{"compound": "SSe2TeZr2", "space_group": "P3m1, no. 156", "method": "rVV10", "unit-cell parameter a [angstrom]": 3.759, "length of lattice vector c [angstrom]": 13.10}
{"compound": "Pb2SSe", "space_group": "Pmmn", "system": "(100) surface, 4.3 Å film", "method": "DFT (PBE)", "surface energy [J/m^2]": 0.17}
{"compound": "1T-PtSSe", "system": "atomically thin sheet, thickness 1 layer", "method": "PBE+D3(BJ)", "remark": "doubtful", "ionization potential (IP) [eV]": 6.32}
{"compound": "beta-carborundum", "system": "(110) slab, 9.3 Å film with H-terminated surfaces", "method": "HSE06@PBE", "ionization potential (IP) [eV]": 5.69}
{"compound": "Ge2STe", "space_group": "Cm", "system": "(010) surface, 6.0 Å film", "method": "HSE06@PBE", "calculated electronic band gap [eV]": 1.01}
{"compound": "N6Nb3Ta2V", "space_group": "P3, no. 143", "method": "r2SCAN meta-GGA", "cell volume per atom [Å3/atom]": 11.1}
{"compound": "TiNbCN", "space_group": "P-6m2", "method": "PET-OMat-S (machine-learned potential)", "ΔH_f [eV atom⁻¹]": -1.00}
{"compound": "CHf2N", "space_group": "P4/mmm, no. 123", "method": "DFT (PBE)", "electronic DOS in a window of about ±0.4 eV centered on the Fermi energy [states/eV per atom]": 0.215, "Hill shear modulus [GPa]": 199.7, "Hill-averaged Young's modulus [GPa]": 478.4, "Hill-averaged Poisson ratio": 0.198, "aggregate compressional wave velocity V_P [km s⁻¹]": 6.304, "shear sound speed (polycrystalline) [km s⁻¹]": 3.869}
{"compound": "As2Ga3Sb", "space_group": "P3m1, no. 156", "system": "(11-20) slab, 8.4 Å thick film", "method": "HSE06 hybrid DFT", "conduction band minimum below the vacuum level [eV]": 3.72}
{"compound": "Se3TeZn4", "space_group": "P-43m, no. 215", "system": "neutral Se-on-Te antisite (Se_Te), 32-atom host supercell, chemical potentials taken from the elemental phases", "method": "DFT (PBE)", "formation enthalpy [eV]": -0.60}
{"compound": "CaBe2As2", "space_group": "P-3m1", "system": "(11-20) surface, 9.5 Å film", "method": "DFT-LDA", "ionization potential (IP) [eV]": 4.18}
{"compound": "N2TaV", "space_group": "P-6m2, no. 187", "system": "(11-20) slab, 8.6 Å thick film", "method": "DFT (PBE)", "surface energy [J/m^2]": 2.92}